Calculated properties

Zn diffusion along the Σ3(111)[11̄0] symmetric tilt GB in bcc Mo by PBEsol (remark: the same calculation in r2SCAN missed its lab check) => E_seg relative to the most stable bulk Mo site (negative = bound) -0.51 eV
amorphous In-Ga-Zn oxide (In:Ga:Zn = 5:1:6), Zn atom (neighbours O at 1.97, 1.98 and 1.98 Å; H at 1.59 Å; nearest metal Zn at 2.84 Å; 1.59 Å from the defect) at an O vacancy with one H 2.5 Å away (charge -1; as H on metal; the missing O was bonded to 2 In and 2 Zn; the metals nearest to the vacant site are In at 1.6 Å, In at 1.9 Å, In at 2.5 Å, Zn at 2.5 Å and Zn at 2.8 Å) by HSE06 ΔSCF on r2SCAN geometries (remark: not checked against measurements; a learned potential made the glass; it may ionize in a larger cell; metals trap two of the electrons, and in HSE06 such forms are almost never as stable as charge +1; includes a lasting rearrangement of the glass; without the cell's charged background, about 0.2 eV higher per unit of positive charge) => Zn 2p binding energy relative to the average for zinc in the defect-free film -0.10 eV
B-doped diamond (Fd-3m) with [B] = 1.4×10²¹ cm⁻³ (0.781 at.% on C sites), non-SOC calculation, ordered array of neutral impurities, host at its undoped r2SCAN lattice constants by HSE06 on r2SCAN geometries (remark: this method missed its lab check) => calculated doping-induced change in the separation of the host-like conduction and valence band edges -0.162 eV
TaN (P6̄2m), Geᵢ migration by optB86b-vdW on r2SCAN geometries (remark: not checked against measurements) => activation energy for migration in the [001] direction 3.83 eV, upper bound on the 3D migration barrier 3.95 eV, E_int − E_min, with E_int for the true interstitial and E_min for the lowest-energy form, on a host site 2.21 eV, activation energy for migration as a true interstitial, with no stop on a host atom's site 1.74 eV
initially unpassivated ZrN(100) with bromine adsorbed to an areal density of 7.2 atoms/nm², removal of one surface atom as ZrBr(g), 0.84 nm^2 surface supercell by rev-vdW-DF2//r2SCAN+rVV10 (remark: not checked against measurements; an upper bound) => energy cost of removal at the easiest site found, with any ligands abstracted from the surface 8.34 eV
the reaction Rh(hfac)(CO)2* + H* → Rh(CO)2* + Hhfac* on Rh(211), Hhfac: hexafluoroacetylacetone (enol), hfac: hexafluoroacetylacetonate by optB88-vdW//rev-vdW-DF2 (remark: this method puts whole depositions too far uphill) => ΔEr (each adsorbed species calculated separately) -0.22 eV
the reaction SiHBr2* → SiHBr* + Br* on Si-terminated HfSi(210) (axes b < c < a) by RPBE//rev-vdW-DF2 => intrinsic activation energy of the surface step, from the adsorbed reactant 0.09 eV
amorphous In-Zn oxide (In:Zn = 1:3), O atom (bonded to 1 In and 3 Zn at 1.96 to 2.37 Å), defect-free, quenched sample 6 by r2SCAN (remark: such values missed their lab check; a learned potential made the glass) => electric quadrupole coupling constant C_Q of the O-17 nucleus -1.89 MHz, EFG tensor asymmetry 0.57
dissociation of adsorbed Ir(cod)(Cp) into adsorbed Ir(cyclo[CCHCHCHCH])(cod) and adsorbed H on Ir(111), cod: 1,5-cyclooctadiene by harmonic transition-state theory on rev-vdW-DF2 (remark: this method missed its lab check on barriers; an adsorbate's ring lies on the surface, and has nearly left its metal; the barrier may be too low, as DFT didn't follow the whole path) => log10 of the site-normalized backward rate constant in s⁻¹ at unit coverages, 300 °C -11.5
a-InGaZnO (In:Ga:Zn = 3:2:1) with one O atom replaced by Cl by DD-PBE0 (remark: a learned potential made the glass; not checked against measurements; a lower hop is often missed; one hop doesn't show how mobile it is; the sites that gave a value needn't be typical) => standard deviation over sites of the lowest single-hop barrier for Cl migration, charge +1 1.15 eV
monoclinic ZrO2 (P21/c), Cl on O's site next to Si on Zr's site, charge -1, at a 3-fold site of O, C1 symmetry by r2SCAN => mean separation of the defect's silicon atom from 2 neighbouring oxygen atoms 1.694 angstrom, total spin magnetic moment 0 μ_B
excess Ti atom in non-crystalline SiO₂, charge state 0, averaged over the lowest-energy site in each cell by r2SCAN (remark: a learned potential made the glass) => QB(Ti) 1.75 e, net spin moment 2 μ_B
gaseous CoMe(CO)3, name: tricarbonyl(methyl)cobalt by binary-encounter-Bethe (BEB) theory on G0W0 levels//ωB97X-D3(BJ) (remark: not checked against measurements; a ground state's spin is unsure) => total electron ionization cross section at 8 eV 0.0192 Å², total electron ionization cross section at 10 eV 0.381 Å², total electron ionization cross section at 12 eV 1.00 Å², total electron ionization cross section at 15 eV 2.04 Å², total electron ionization cross section at 20 eV 4.82 Å², total electron ionization cross section at 30 eV 9.77 Å²
a-GaZnO (Ga:Zn = 5:1), O atom (of a hydroxyl; neighbours Ga at 2.03 Å (which has 4 O), Ga at 2.10 Å (5 O), Zn at 2.36 Å (5 O); H at 0.981 Å; 0.98 Å from the defect) at interstitial H (charge +1; as a hydroxyl; nearest metals Ga at 2.4 Å, Ga at 2.4 Å, Ga at 2.5 Å, Ga at 2.9 Å and Zn at 3.1 Å), spectrum broadened by 1 eV, photon energies calibrated using the experimental ZnO peak by r2SCAN with half a core hole (remark: such values missed their lab check; a learned potential made the glass) => oxygen K-edge photoabsorption onset (defined by σ reaching 0.25 Mb) 533.69 eV, center of gravity of the O K-edge absorption from 528 to 548 eV 540.00 eV, position of the 1st of 2 absorption peaks at the O K edge 536.1 eV, hν at the 2nd of 2 O K-edge absorption maxima 539.8 eV
bare Cu(100) surface, ordered monolayer of the sulfonic acid C4H10O3S (R-SO3H → RSO3* + ½ H2, R = butyl), grafting density 5.26 molecules/nm², 2 per simulation cell by rev-vdW-DF2 => tail gauche bond count 0 per cell, average number of bonds between adsorbate and surface, Nb 3 per molecule, average adsorbate–substrate bond length d(O–Cu) 2.10 angstrom
beta-Ga₂O₃, substitutional cadmium on the gallium site, Ga site type: 6 × O at mean 2.00 Å, spin polarization 1 μB at q = 0 and 0 μB at q = -1 by r2SCAN + one-dimensional multiphonon theory with HSE06 coupling (remark: the host also self-traps holes; from an extrapolated curve; near or past the s-wave limit, so it only shows fast capture; such values missed their lab check badly, and real capture can be far faster) => direct multiphonon-emission cross section for valence-band hole capture at 300 K, q = -1 6.9e-13 cm²
ordered Sc₀.₁₂₅Al₀.₈₇₅N (Cm), substitutional palladium on the scandium site, ordered alloy by r2SCAN with HSE06 band edges (remark: a charge may not be stable; the carriers may be the host's own) => most positive stable charge state 3 e
amorphous In-Zn oxide (In:Zn = 5:1), O atom (bonded to 4 In; 3.34 Å from the defect) at an O vacancy with one H 2.3 Å away (charge -1; as H on metal; the missing O was bonded to 1 In and 2 Zn; the metals nearest to the vacant site are Zn at 1.5 Å, Zn at 1.6 Å, In at 1.8 Å, In at 3.0 Å and In at 3.7 Å) by r2SCAN (remark: not checked against measurements; a learned potential made the glass; it may ionize in a larger cell; metals trap two of the electrons, and in HSE06 such forms are almost never as stable as charge +1; without the cell's charged background, about 0.2 eV higher per unit of positive charge; with the core hole its sign may differ) => O 1s XPS binding energy shift (initial-state approximation) referenced to the mean of all O sites in the defect-free film -0.05 eV, O 1s binding energy shift without final-state effects, relative to the same atom in the absence of the defect -0.02 eV
ordered In₀.₂₅Al₀.₇₅As (P4̄3m), tungsten interstitial, ordered alloy by HSE06 (remark: a lower state may be missing; spin-orbit coupling matters here, and is left out; less sure for a partly filled d or f shell; this method missed its lab check) => (2+/1+) defect level above the top of the valence band 0.61 eV, (2+/1+) defect level below the bottom of the conduction band 1.54 eV, (1+/0) defect level above the top of the valence band 1.13 eV, (1+/0) defect level below the bottom of the conduction band 1.02 eV
AlN (F4̄3m), (111) surface plane, stepped cleavage, slab 20.2 Å thick, in-plane lattice vectors of 6.18 and 6.18 Å at 60° to each other, nitrogen atom 0.48 Å deeper than the top atom of one face by r2SCAN (remark: may depend on the slab's thickness) => Bader effective charge Q -2.41 e, minimum N-Al distance 1.794 angstrom
clean Ag(111) surface, N atom (in H3N2; bonded to H and N, and to 2 Ag of the surface) of the adsorbed product of the step N2H4 → NHNH2* + H* (N2H4 dissociates at a bond to H), coverage 0.87 × 10¹⁴ cm⁻² by RPBE ΔSCF on r2SCAN+rVV10 geometries (remark: not checked against measurements; the product may have lower forms) => EB(N 1s) + Φ(adsorbate-free surface) − EB(N 1s, N bonded to 2 H and N in N₂H₄ gas) -3.71 eV
amorphous In-Ga-Zn oxide (In:Ga:Zn = 1:3:6), Ga atom (bonded to 4 O; 3.39 Å from the defect) at an O vacancy holding one H (charge -1; as H on metal; the missing O was bonded to 1 Ga and 3 Zn; nearest metals Zn at 1.9 Å, Zn at 2.0 Å, Ga at 2.1 Å, Zn at 2.7 Å and Ga at 2.8 Å) by HSE06 on r2SCAN geometries (remark: such values missed their lab check; a learned potential made the glass; metals trap two of the electrons, and in HSE06 such forms are almost never as stable as charge +1) => nuclear quadrupole coupling constant C_Q of ⁷¹Ga 5.9 MHz
α-cristobalite SiO2(101) with 4.9 single silanols per nm², Ge atom (in GeH3O3; bonded to 2 H and O, and to O of the surface) of the adsorbed product of the step O-GeH3* + O3 → O-GeH2(OOOH)* (earlier: Ge2H6 binds at O-H and loses GeH3 as GeH4; GeH3 = germyl), coverage 0.61 per nm² by HSE06 ΔSCF on r2SCAN+rVV10 geometries (remark: its lab check passed, but had no case like this; a 3p hole stands in for the 3d one; the product may have lower forms) => Ge 3d5/2 binding energy (referenced to the vacuum level of the adsorbate-free surface, calibrated to one measured line) 37.75 eV
SiO2 on Si0.75Ge0.25(110) strained to Si, Si dangling bond (backed by three Si, a centre of the Pb family) with Sb in place of the Si near the interface, 0.8 Å into the Si0.75Ge0.25 from interface 2 by HSE06 (remark: one site in one model; not checked against measurements) => passivation reaction energy (negative if exothermic) exchanging atoms with rhombohedral Sb and Si (Fermi level at mid-gap of Si0.75Ge0.25) -0.73 eV
(202̄1)[12̄10] symmetric tilt grain boundary in hcp Ru, 0 K tensile test normal to the GB at fixed cross section, bicrystal model with 44 sites, 2.7 Å smallest width and 13 Å GB spacing, plane waves up to 450 eV, elongation relative to the clean bicrystal, tension positive by r2SCAN (remark: not fully relaxed) => σnn(ε = 21%) 25.3 GPa
a-InZnO (In:Zn = 1:2), Zn atom (bonded to 4 O; to 5 O without the defect; 3.58 Å from the defect) at an O vacancy holding two H (charge 0; as two H on metals; the missing O was bonded to 2 In and 1 Zn; nearest metals Zn at 1.8 Å, In at 1.9 Å, In at 2.4 Å, In at 3.1 Å and Zn at 3.6 Å) by r2SCAN (remark: such values missed their lab check; a learned potential made the glass) => ⁶⁷Zn quadrupolar coupling constant C_Q -17.4 MHz, EFG tensor asymmetry 0.31
O vacancy with added H near the interface of orthorhombic HfO₂(100) on amorphous SiO₂, 0.3 Å from interface 1, on the orthorhombic HfO₂ side by HSE06 (remark: one site in one model; the passivant doesn't stay bonded at the defect; its depth differs with its charge; not checked against measurements) => reaction energy for defect passivation by H₂ molecules (negative for exothermic), Fermi level at gap centre of orthorhombic-phase HfO₂ -0.56 eV
bare MgO(100) surface, B atom (in B2H6; bonded to 3 H, and to O and 2 Mg of the surface) of reacted B2H6 (rearranged), coverage 0.71 × 10¹⁴ cm⁻² by r2SCAN ΔSCF on r2SCAN+rVV10 geometries (remark: not checked against measurements; other products may be lower) => BE(B 1s) − BE(B 1s, B bonded to 4 H and B in B₂H₆ gas) -1.84 eV, initial-state B 1s binding energy shift with respect to B bound to 4 H and another B in gaseous B₂H₆ -0.21 eV, relaxation contribution to the B 1s chemical shift, referenced to boron bonded to 4 H and one B in the free B₂H₆ molecule -1.63 eV
Mg on Ti's site in amorphous Ru50Ti50, mean over sites by PBEsol on r2SCAN geometries (remark: not checked against measurements; a learned potential made the glass; only 1 site gave a value) => substitution energy with bulk Mg and bulk Ti as reference states 1.23 eV
monoclinic HfO₂ (P2₁/c), nitrogen–strontium defect pair (N_O–Sr_Hf), ground-state structure at each charge state q by HSE06 (remark: not checked against measurements) => relaxation volume in charge state +2 with the Fermi level at the valence band maximum 12.6 Å³, relaxation volume in charge state +2 with the Fermi level at the conduction band minimum 12.7 Å³
bare r-TiO₂(110) (rutile phase), C atom (in CH3; bonded to 3 H, and to Ti of the surface) of the adsorbed product of the step InMe3 → InMe2* + Me*, coverage 0.87 × 10¹⁴ cm⁻² by PBEsol ΔSCF on r2SCAN+rVV10 geometries (remark: not checked against measurements; the product may have lower forms) => C 1s XPS chemical shift vs. gas-phase In(CH3)3 (C bonded to 3 H and In) -0.94 eV
reaction SiH3Cl* → SiH2Cl* + H* on Si-terminated CoSi2(111) precovered with 2.7 Me-amd per nm², 1.49 nm² cell, Me-amd: N,N'-dimethylacetamidinate by optB88-vdW//rev-vdW-DF2 (remark: not checked against measurements; the layer rearranges into a lower form than its reference; the layer has a lower arrangement that the search missed) => ΔEr (each adsorbed species calculated separately) -1.14 eV